With rVV10, we obtain for MgFePt2 [P4/mmm] (+0.5% biaxial strain in the (001) plane) a magnetic moment per atom of 0.87 Bohr magnetons per atom.
Measurements on PtNi3 (Pm-3m) find a saturation moment per atom of 0.415 μB (Cu3Au type, 0 K, ordered state). With DFT-PBEsol, we obtain for L12 PtNi3 [Pm-3m] a magnetic moment per atom of 0.60 Bohr magnetons per atom.
Calculations on CoAg5 [P4/mmm] with DFT (LDA) yield a magnetic moment per atom of 0.28 Bohr magnetons per atom.
With AM05+U+SOC, we obtain for GdGaO3 (gadolinium orthogallate) [R3c] a magnetic moment per atom of 1.39 Bohr magnetons per atom.
Calculations on VS2 (vanadium disulfide) [R-3m] with r2SCAN+rVV10 yield a magnetic moment per atom of 0.32 Bohr magnetons per atom.
Calculations on K2BiRuO6 [Fm-3m] with TM yield a magnetic moment per atom of 0.12 Bohr magnetons per atom.
Calculations on MnGa2S4 [I-4] (+3% biaxial strain in the (001) plane, other dimensions held) with MGGAC yield a magnetic moment per atom of 0.71 Bohr magnetons per atom.
Calculations on PdRh3Co6 [Amm2] with DFT-PBEsol yield a magnetic moment per atom of 1.10 Bohr magnetons per atom.
With revTPSS, we obtain for SrVF6 [R-3m] a magnetic moment per atom of 0.12 Bohr magnetons per atom.
With DFT-r2SCAN, we obtain for Co3GeAl2 [P4/mmm] a magnetic moment per atom of 0.27 Bohr magnetons per atom.
Calculations on MnPtCu2 [I4/mmm] (under uniaxial strain of +4.5% in the [110] direction, other dimensions fixed) with DFT-HSE06 yield a magnetic moment per atom of 1.15 Bohr magnetons per atom.
With v2-sregTM, we obtain for rutile vanadium dioxide ((110)-plane biaxial strain: +0.75%) a magnetic moment per atom of 0.33 Bohr magnetons per atom.
With DFT-r2SCAN, we obtain for VPbO2 [R-3m] a magnetic moment per atom of 0.46 Bohr magnetons per atom.
Calculations on PtNi2Al [I-4m2] with r2SCAN+SOC yield a magnetic moment per atom of 0.22 Bohr magnetons per atom.
With DFT-r2SCAN, we obtain for Fe3Co4Ge [P4/mmm] (at a pressure of 8 GPa) a magnetic moment per atom of 1.95 Bohr magnetons per atom.
With HSE12s, we obtain for Fe2Si (diiron silicide) [P-3m1] (sheared by +0.75% between the [0001] and [11-20] axes) a magnetic moment per atom of 1.87 Bohr magnetons per atom.
With DFT-PBEsol, we obtain for spinel nickel germanate ((001)-plane biaxial strain: +2%) a magnetic moment per atom of 0.57 Bohr magnetons per atom.
With DFT-PBEsol, we obtain for Co4CuAgAl2 [Cmmm] ((001)-plane biaxial strain: +3%) a magnetic moment per atom of 0.56 Bohr magnetons per atom.
Calculations on TmBi2O4Br [P4/mmm] (+1.5% biaxial strain parallel to (001), zero out-of-plane strain) with DFT-HSE06 yield a magnetic moment per atom of 0.25 Bohr magnetons per atom.
Calculations on CrCo2 [Immm] with DFT-PBEsol yield a magnetic moment per atom of 0.30 Bohr magnetons per atom.
With DFT-HSE06, we obtain for BaVNiP2 [I-4m2] ((110)-plane biaxial strain: -0.8%) a magnetic moment per atom of 0.20 Bohr magnetons per atom.
With LDA+U, we obtain for KGdPo2 [P63/mmc] a magnetic moment per atom of 1.75 Bohr magnetons per atom.
Calculations on LaCoZnGa2 [I-4m2] with PBEsol+SOC yield a magnetic moment per atom of 0.26 Bohr magnetons per atom.
With PBEsol+SOC, we obtain for V2PtS4Se2 [P3m1] a magnetic moment per atom of 0.23 Bohr magnetons per atom.